{"compound": "scandium trialuminide", "space_group": "Pm-3m, No. 221", "system": "unsupported 0.61-nm-thick nanosheet with (100) faces, made, 3 atomic layers, Al-terminated on both sides, ordered N adlayer of 6 atoms/nm² on the top surface", "method": "r2SCAN", "geometry-optimised interlayer separation (layers 1 and 2 from the top) [Å]": 2.119, "geometry-optimised interlayer separation (layers 2 and 3 from the top) [Å]": 2.155}
{"compound": "tantalum metal", "space_group": "Im-3m, No. 229", "system": "unsupported 0.7-nm-thick nanosheet with (110) faces, made, slab of 3 atomic layers, ordered N adlayer (6.5 atoms/nm²) on the top surface", "method": "r2SCAN", "geometry-optimised interlayer separation (layers 1 and 2 from the top) [Å]": 2.358, "geometry-optimised interlayer separation (layers 2 and 3 from the top) [Å]": 2.229}
{"compound": "nickel monoaluminide", "space_group": "Pm-3m, No. 221", "system": "unsupported 0.41-nm-thick nanosheet with (111) faces, made, 5 atomic layers, symmetric Al termination", "method": "r2SCAN", "geometry-optimised interlayer separation (layers 1 and 2 from the top) [Å]": 0.829, "geometry-optimised interlayer separation (layers 2 and 3 from the top) [Å]": 0.776, "geometry-optimised interlayer separation (layers 3 and 4 from the top) [Å]": 0.776}
{"compound": "cobalt", "space_group": "P6_3/mmc, No. 194", "system": "unsupported 0.49-nm-thick nanosheet with (11-20) faces, made, 4 ML thick", "method": "PBEsol", "geometry-optimised interlayer separation (layers 1 and 2 from the top) [Å]": 1.069, "geometry-optimised interlayer separation (layers 2 and 3 from the top) [Å]": 1.311, "geometry-optimised interlayer separation (layers 3 and 4 from the top) [Å]": 1.069}
{"compound": "MoSi2", "space_group": "I4/mmm", "system": "free-standing 1.13 nm thick (110) film, 5 atomic layers, with 5.6 F atoms/nm² adsorbed in an ordered layer on the top face", "method": "r2SCAN", "geometry-optimised interlayer separation (layers 1 and 2 from the top) [Å]": 2.281, "geometry-optimised interlayer separation (layers 2 and 3 from the top) [Å]": 2.266, "geometry-optimised interlayer separation (layers 3 and 4 from the top) [Å]": 2.272}
{"compound": "nickel disilicide", "space_group": "Fm-3m, No. 225", "system": "unsupported 4.04-nm-thick nanosheet with (111) faces, made, 39 atomic layers, Si termination top and bottom, bulk-truncated d_12(Si–Ni) = 0.78 Å", "method": "r2SCAN", "geometry-optimised interlayer separation (layers 1 and 2 from the top) [Å]": 0.707, "geometry-optimised interlayer separation (layers 2 and 3 from the top) [Å]": 0.692, "geometry-optimised interlayer separation (layers 3 and 4 from the top) [Å]": 1.591}
{"compound": "CuAl2", "space_group": "I4/mcm", "system": "free-standing 1.13 nm thick (110) film, 11 atomic layers, both faces Al-terminated and cut 0.77 Å above the next Cu layer", "method": "r2SCAN", "geometry-optimised interlayer separation (layers 1 and 2 from the top) [Å]": 0.483, "geometry-optimised interlayer separation (layers 2 and 3 from the top) [Å]": 0.681, "geometry-optimised interlayer separation (layers 3 and 4 from the top) [Å]": 1.420}
{"compound": "iridium", "space_group": "Fm-3m, No. 225", "system": "unsupported 0.68-nm-thick nanosheet with (110) faces, made, slab of 5 atomic layers, ordered H adlayer (9.5 atoms/nm²) on the top surface", "method": "r2SCAN", "remark": "magnetic here, unlike the bulk, perhaps spuriously", "geometry-optimised interlayer separation (layers 1 and 2 from the top) [Å]": 1.274, "geometry-optimised interlayer separation (layers 2 and 3 from the top) [Å]": 1.390, "geometry-optimised interlayer separation (layers 3 and 4 from the top) [Å]": 1.450}
{"compound": "ruthenium aluminide", "space_group": "Pm-3m, No. 221", "system": "unsupported 0.78-nm-thick nanosheet with (111) faces, made, 9 atomic layers, Al-terminated on both sides, ordered H adlayer of 6.5 atoms/nm² on the top surface", "method": "r2SCAN", "geometry-optimised interlayer separation (layers 1 and 2 from the top) [Å]": 0.676, "geometry-optimised interlayer separation (layers 2 and 3 from the top) [Å]": 0.980, "geometry-optimised interlayer separation (layers 3 and 4 from the top) [Å]": 0.847}
{"compound": "tantalum arsenide", "space_group": "I4_1md, No. 109", "system": "unsupported 0.69-nm-thick nanosheet with (100) faces, made, 4 ML thick", "method": "r2SCAN", "geometry-optimised interlayer separation (layers 1 and 2 from the top) [Å]": 1.645, "geometry-optimised interlayer separation (layers 2 and 3 from the top) [Å]": 1.827, "geometry-optimised interlayer separation (layers 3 and 4 from the top) [Å]": 1.645}
{"compound": "CoAl", "space_group": "Pm-3m", "system": "free-standing 1.8 nm thick (110) film, 9 atomic layers", "method": "PBEsol", "geometry-optimised interlayer separation (layers 1 and 2 from the top) [Å]": 2.013, "geometry-optimised interlayer separation (layers 2 and 3 from the top) [Å]": 1.991, "geometry-optimised interlayer separation (layers 3 and 4 from the top) [Å]": 1.996}
{"compound": "Ru", "space_group": "P63/mmc", "system": "free-standing 3.05 nm thick (10-10) film, 26 atomic layers, both faces Ru-terminated and cut 0.78 Å above the next layer", "method": "r2SCAN", "remark": "magnetic here, unlike the bulk, perhaps spuriously", "geometry-optimised interlayer separation (layers 1 and 2 from the top) [Å]": 0.686, "geometry-optimised interlayer separation (layers 2 and 3 from the top) [Å]": 1.544, "geometry-optimised interlayer separation (layers 3 and 4 from the top) [Å]": 0.775}